## pyrochlore Gd2Mn2O7
PBE+U results
enthalpy of formation: -2.83 eV per atom

## TiCrIr6 (space group P4/mmm)
DFT-PBEsol results
electronic DOS in a window of about ±0.2 eV centered on the Fermi energy: 0.700 states/eV per atom
spin polarisation near the Fermi level: 27.87 %
maximum local spin moment: 0.827 μB
magnetocrystalline anisotropy energy (MAE, easy axis positive): -0.094 meV atom⁻¹
MAE per unit volume (positive for easy-axis anisotropy): -1.095 MJ/m³
orbital part of the moment on the most strongly magnetic element: 0.014 μB

## TaTiNb4Ge4 (space group P4/m), (110)-plane biaxial strain: +1.5%
DFT (r2SCAN) results
calculated energy gap: 0.00 eV

## Cd5ZnSTe5 (space group Pmm2)
M05 results
calculated energy gap: 2.39 eV

## Xe (space group Fmmm)
HSE06+D3 results
atomic volume: 78.8 Å³/atom

## ordered Sn1.5SiGe0.5N4 (space group Cm), at 10 GPa
evGW0@r2SCAN results
calculated smallest direct gap: 2.618 eV

## Li2NiBr5 (space group Cm)
DFT-PBEsol results
maximum local spin moment: 0.280 μB

## AuNi2InSn4 (space group P-3m1), (11-20)-plane biaxial strain: +1%
DFT (r2SCAN) results
atomic volume: 20.9 Å³/atom

## CrV3P4 (space group Pm), (001)-plane biaxial strain: +1%
DFT-PBEsol results
atomic volume: 12.8 Å³/atom

## Mo4S2Te3Se3 (space group Pm)
DFT (r2SCAN) results
calculated energy gap: 0.71 eV

## NbPd2 (space group Immm), +2.4% (001) biaxial strain, out-of-plane dimension fixed
hybrid DFT (HSE06) results
calculated energy gap: 0.00 eV

## Pb5SnZnSe7 (space group R3m)
DFT (r2SCAN) results
lattice parameter along the a axis: 4.253 angstrom
c-axis length: 74.59 angstrom
calculated density: 7.558 g cm⁻³
average nearest-neighbor distance: 2.916 angstrom
shortest Se–neighbor distance in the first coordination shell: 2.665 angstrom
longest Se–X distance (X = first-shell neighbor): 3.247 angstrom

## Li2Al2GeO6 (space group C2/m)
SevenNet-l3i5 (machine-learned potential) results
atomic volume: 9.4 Å³/atom

## FeTi2S4 (space group F-43m), (111)-plane biaxial strain: +1.5%
DFT-PBEsol results
lattice parameter along the a axis: 9.924 angstrom
calculated density: 3.805 g cm⁻³
average nearest-neighbor distance: 2.274 angstrom
shortest S–neighbor distance in the first coordination shell: 2.197 angstrom
longest S–X distance (X = first-shell neighbor): 2.453 angstrom
perpendicular strain ε⊥ along the (111) normal: -1.439 %
experiment: unstrained FeTi2S4 (heideite, C2/m): density = 3.95 g/cm³

## Mg2ZnBN3 (space group P63/mmc), (0001)-plane biaxial strain: -0.75%
PET-OMat-S (machine-learned potential) results
total energy per atom referenced to zero strain: 1.087 meV atom⁻¹
average of the two in-plane principal stresses (tension taken as positive): -1.904 GPa

## Ag7Bi3 (space group C2/m)
DFT (LDA) results
electronic DOS in a window of about ±0.2 eV centered on the Fermi energy: 0.350 states/eV per atom